At the PBEsol+DMFT level, Lu incorporated on the Au sublattice (Lu_Au) in TiAu2 [I4/mmm] (substituted fraction x = 1/18) shows a largest lasting moment of a d shell in the paramagnet of 0.656 μB and a largest instantaneous moment of a d shell of 1.726 μB. According to PBEsol+DMFT, Hf incorporated on the Zr sublattice (Hf_Zr) (8-fold site) in ZrNiCuAl [P-6m2] (substituted fraction x = 1/8) has a largest lasting moment of a d shell in the paramagnet of 0.067 μB and a largest instantaneous moment of a d shell of 1.010 μB. At the PBEsol+DMFT level, ScFe4Ga [F-43m] shows a largest lasting moment of a d shell in the paramagnet of 1.437 μB and a largest instantaneous moment of a d shell of 2.201 μB. According to PBEsol+DMFT, Sr2MgRhO6 [I4/m] (remark: not the ground state) has a largest lasting moment of a d shell in the paramagnet of 1.549 μB and a largest instantaneous moment of a d shell of 2.078 μB. At the PBEsol+DMFT level, Ni2MnFe [C2] shows a largest lasting moment of a d shell in the paramagnet of 2.606 μB and a largest instantaneous moment of a d shell of 3.065 μB. At the PBEsol+DMFT level, MoPt2Cu [P4/mmm] shows a largest lasting moment of a d shell in the paramagnet of 0.171 μB, a largest instantaneous moment of a d shell of 1.780 μB and a mass enhancement of the quasiparticles of 1.078. According to PBEsol+DMFT, Pb incorporated on the Ge sublattice (Pb_Ge) in SrCo2GeP [I4mm] (substituted fraction x = 1/5) has a largest lasting moment of a d shell in the paramagnet of 0.151 μB and a largest instantaneous moment of a d shell of 1.391 μB. According to PBEsol+DMFT, Co2ZnGe [P4/mmm] has a largest lasting moment of a d shell in the paramagnet of 0.194 μB, a largest instantaneous moment of a d shell of 1.346 μB and a mass enhancement of the quasiparticles of 1.473. According to PBEsol+DMFT, ZnIn2VO6 [P1] has a largest lasting moment of a d shell in the paramagnet of 0.995 μB and a largest instantaneous moment of a d shell of 1.542 μB. According to PBEsol+DMFT, Pt incorporated on the Pd sublattice (Pt_Pd) in TiPdTe4 [P-3m1] (substituted fraction x = 1/4) has a largest lasting moment of a d shell in the paramagnet of 0.249 μB and a largest instantaneous moment of a d shell of 1.565 μB. According to PBEsol+DMFT, Ga incorporated on the Mo sublattice (Ga_Mo) (site 2 of 2) in Mo3VSe8 [P-6m2] (substituted fraction x = 1/9) has a largest lasting moment of a d shell in the paramagnet of 0.619 μB and a largest instantaneous moment of a d shell of 1.884 μB. At the PBEsol+DMFT level, Ba2ScRuO6 [Fm-3m] (remark: not the ground state) shows a largest lasting moment of a d shell in the paramagnet of 2.315 μB and a largest instantaneous moment of a d shell of 2.639 μB. According to PBEsol+DMFT, the (100) surface of double perovskite strontium cobalt tungstate [I4/m] (5.5 Å thick film) (remark: not the ground state) has a largest lasting moment of a d shell in the paramagnet of 2.814 μB and a largest instantaneous moment of a d shell of 2.863 μB. At the PBEsol+DMFT level, TiCo2Pt [P4/mmm] shows a largest lasting moment of a d shell in the paramagnet of 0.338 μB and a largest instantaneous moment of a d shell of 1.595 μB. According to PBEsol+DMFT, Cr incorporated on the Al sublattice (Cr_Al) in beta-dialuminium titanium pentaoxide (25% Cr doping) has a largest lasting moment of a d shell in the paramagnet of 2.876 μB and a largest instantaneous moment of a d shell of 3.035 μB. At the PBEsol+DMFT level, L12 Ni3In shows a largest lasting moment of a d shell in the paramagnet of 0.196 μB and a largest instantaneous moment of a d shell of 0.998 μB. According to PBEsol+DMFT, Hf4Ni4BiSb3 [Fmm2] has a largest lasting moment of a d shell in the paramagnet of 0.043 μB, a largest instantaneous moment of a d shell of 1.038 μB and a mass enhancement of the quasiparticles of 1.065. According to PBEsol+DMFT, Si incorporated on the As sublattice (Si_As) (site 1 of 3) in Y2IrNi3As4 [P-4m2] (substituted fraction x = 1/16) has a largest lasting moment of a d shell in the paramagnet of 0.148 μB and a largest instantaneous moment of a d shell of 0.999 μB. According to PBEsol+DMFT, D022 vanadium trialuminide has a largest lasting moment of a d shell in the paramagnet of 0.153 μB and a largest instantaneous moment of a d shell of 1.845 μB. According to PBEsol+DMFT, Ti incorporated on the Ru sublattice (Ti_Ru) in FeSi-type RuGe (substituted fraction x = 1/16) has a largest lasting moment of a d shell in the paramagnet of 0.174 μB and a largest instantaneous moment of a d shell of 1.458 μB. At the PBEsol+DMFT level, ZrNb4Mn5 [P4/mmm] shows a largest lasting moment of a d shell in the paramagnet of 0.202 μB, a largest instantaneous moment of a d shell of 1.851 μB and a mass enhancement of the quasiparticles of 1.288. According to PBEsol+DMFT, MnFe3B4 [Pmm2] has a largest lasting moment of a d shell in the paramagnet of 1.358 μB and a largest instantaneous moment of a d shell of 2.285 μB. At the PBEsol+DMFT level, the (110) surface of TiAg2Al [P4/mmm] (4.2 Å thick film) shows a largest lasting moment of a d shell in the paramagnet of 0.887 μB, a largest instantaneous moment of a d shell of 1.846 μB and a mass enhancement of the quasiparticles of 1.709. At the PBEsol+DMFT level, Mn substituting for Zn (site 1 of 2) in Cd3ZnS4 [P3m1] (1 in 6) shows a largest lasting moment of a d shell in the paramagnet of 4.819 μB and a largest instantaneous moment of a d shell of 4.838 μB.